formula, symmetry, method, result
CaNi4Si4, I4/m, r²SCAN, ρ × λ (worst axis) 40.8 ×10⁻¹⁶ Ω m²
Sr2AcRuO6, "P21/c, monoclinic", r²SCAN, avg. Bader vol. (Sr) 17.0 Å3; avg. Bader vol. (Ac) 21.0 Å3; avg. Bader vol. (Ru) 9.9 Å3; avg. Bader vol. (O) 14.5 Å3
Ba3Ga2Ge2, "C2/m, monoclinic", r²SCAN, avg. Bader vol. (Ba) 30.5 Å3; avg. Bader vol. (Ga) 28.9 Å3; avg. Bader vol. (Ge) 35.4 Å3
PdCu3Au7, P3m1, r²SCAN, calculated E_gap 0.0 eV
Y4PdAu3, Pmm2, r²SCAN, calculated E_gap 0.0 eV
SrRhO3, "I4/mcm, tetragonal", r²SCAN, interband imaginary permittivity ε″ at 0.5 eV 22; interband imaginary permittivity ε″ at 0.75 eV 9.8; interband imaginary permittivity ε″ at 1 eV 10; interband imaginary permittivity ε″ at 1.25 eV 8.4; interband imaginary permittivity ε″ at 1.5 eV 14; interband imaginary permittivity ε″ at 2 eV 12
FeAl2B2, P4/mbm, r²SCAN, ħω_p 4.00 eV; Fermi velocity v_F (rms) 4.38 ×10⁵ m/s; ρλ 14.5 ×10⁻¹⁶ Ω m²; smallest principal plasma frequency 3.56 eV; Drude plasma energy (maximum over directions) 4.76 eV; ρ_0λ along the best axis 10.3 ×10⁻¹⁶ Ω m²
Y2PtB10, "Pbam, orthorhombic", r²SCAN, G 115 GPa; modulus of elasticity 289 GPa; Poisson's ratio σ 0.25; mass per unit volume 5.95 g/cm3; bulk modulus 197 GPa; A^U 1.3